Simulation summary

Crystal, Symmetry, System, Functional, Result
SnI3Cl, P21, -, r²SCAN+rVV10, ⟨V_Bader⟩(Sn) 20.7 Å3; ⟨V_Bader⟩(I) 52.0 Å3; ⟨V_Bader⟩(Cl) 38.3 Å3
Cs4SeF2, Cmcm, -, r²SCAN+rVV10, ⟨V_Bader⟩(Cs) 37.7 Å3; ⟨V_Bader⟩(Se) 46.7 Å3; ⟨V_Bader⟩(F) 18.2 Å3
MnCoAlSi, Pmmm, -, DFT-r2SCAN, intensity reflection coefficient at 450 nm 42 %; intensity reflection coefficient at 550 nm 44 %; intensity reflection coefficient at 633 nm 45 %; intensity reflection coefficient at 650 nm 45 %
Sc2RuAl, Fm-3m, 99Ru Mössbauer resonance, DFT-r2SCAN, Ru IS vs. Ru metal 0.01 mm/s; Ru Mössbauer quadrupole coupling constant e²qQ 0.00 mm/s
K2CdSb2, C2/m, -, r²SCAN+rVV10, electron occupation of the 5p subshell per antimony atom 4.2; centre of gravity of the occupied Sb 5p states with respect to the Fermi energy -2.34 eV
Sc2NiIn, P4/mmm, -, DFT-r2SCAN, imaginary part of the interband dielectric function at 0.5 eV 42; imaginary part of the interband dielectric function at 0.75 eV 29; imaginary part of the interband dielectric function at 1 eV 15; imaginary part of the interband dielectric function at 1.25 eV 12; imaginary part of the interband dielectric function at 1.5 eV 13; imaginary part of the interband dielectric function at 2 eV 13
SmCuSn, P63/mmc, -, DFT-r2SCAN, bulk resistivity times mean free path along the axis where the product is largest 56.7 ×10⁻¹⁶ Ω m²
BaPdZnGa2, I-4m2, -, DFT-r2SCAN, atomic volume 21.8 Å³/atom